Simulation summary

GGA-PBEsol predicts that MgZr3Ir2NiAl2 (space group Amm2) has a resistivity at 300 K of 56 μΩ cm.

GGA-PBEsol predicts that fcc Ca (space group Fm-3m) (+3% uniaxial strain along [111], other dimensions held) has a resistivity at 300 K of 10 μΩ cm. When unstrained Ca (Fm-3m) is measured, the resistivity is 3.42 μΩ cm (298 K).

r²SCAN gives MgRuCuSn (space group F$\bar{4}$3m) a resistivity at 300 K of 16 μΩ cm.

r²SCAN gives Pt$_{7}$Cu (space group Fm$\bar{3}$m) a resistivity at 300 K of 10 μΩ cm.

GGA-PBEsol predicts that TiWN (space group P31m) has a resistivity at 300 K of 36 μΩ cm.

GGA-PBEsol predicts that Ta6CN2 (space group P-31m) has a resistivity at 300 K of 25 μΩ cm.

GGA-PBEsol gives NbNi6Ga (space group P4/mmm) a resistivity at 300 K of 18 μΩ cm.

GGA-PBEsol gives Sc$_{2}$Zr$_{2}$Cu (space group I4/mmm) a resistivity at 300 K of 82 μΩ cm.

GGA-PBEsol gives Nb2GaC MAX phase (space group P63/mmc) a resistivity at 300 K of 21 μΩ cm.

r²SCAN predicts that Hf$_{2}$CS MAX phase has a resistivity at 300 K of 14 μΩ cm.

GGA-PBEsol predicts that Zr4CN2 (space group I4/mmm) has a resistivity at 300 K of 33 μΩ cm.

GGA-PBEsol predicts that HfZrCu (space group I4mm) has a resistivity at 300 K of 27 μΩ cm.

GGA-PBEsol predicts that MgTiCu$_{4}$ (space group F$\bar{4}$3m) has a resistivity at 300 K of 35 μΩ cm.

r²SCAN predicts that SrCuIn2Sn (space group I4mm) (on the lattice of SrAgIn2Sn) has a resistivity at 300 K of 15 μΩ cm.

GGA-PBEsol predicts that TiAuZn$_{4}$ (space group P6/mmm) has a resistivity at 300 K of 21 μΩ cm.

GGA-PBEsol predicts that HfNbInC (space group P$\bar{3}$m1) has a resistivity at 300 K of 30 μΩ cm.

GGA-PBEsol predicts that LaIrPt (space group Imma) (cell parameters taken from LaIrNi) has a resistivity at 300 K of 32 μΩ cm.

GGA-PBEsol predicts that Ta$_{3}$Nb$_{2}$Ag (space group P4/mmm) has a resistivity at 300 K of 31 μΩ cm.

GGA-PBEsol gives Mg$_{5}$Ga (space group R32) a resistivity at 300 K of 11 μΩ cm.

GGA-PBEsol gives SnSbAs$_{2}$ (space group Cm) a resistivity at 300 K of 15 μΩ cm.

GGA-PBEsol predicts that ordered Ga$_{1.5}$Al$_{0.5}$NP (space group P3m1) (-0.75% uniaxial strain parallel to [11$\bar{2}$0]) (remark: doubtful) has a resistivity at 300 K of 50 μΩ cm.

r²SCAN predicts that BaAl$_{5}$ (space group P6/mmm) has a resistivity at 300 K of 23 μΩ cm.

GGA-PBEsol predicts that TaW4N5 (space group Amm2) has a resistivity at 300 K of 35 μΩ cm.

GGA-PBEsol predicts that W$_{3}$Ti (space group Fm$\bar{3}$m) has a resistivity at 300 K of 7 μΩ cm.